Compound; Space group; Method; Remark; Enthalpy of mixing ΔH_mix from the R3m end members Tl3AsSe3 and Tl3AsS3 [meV per atom]
Tl3AsSe2S; Cm; RPBE; doubtful: it includes the strain energy of another functional's geometry; 4.801
Tl3AsSeS2; Cm; PBEsol; doubtful: the cell and its end members may not have kept one structure; -0.314